compound & symmetry & case & theory & remark & density of electronic states g(E) within roughly 0.2 eV on either side of the Fermi level [states/eV per atom] \\
\hline
SrNi2Ge (10-10) surface & R-3m, no. 166 & slab thickness = 9.4 Å & PBEsol & doubtful & 0.819 \\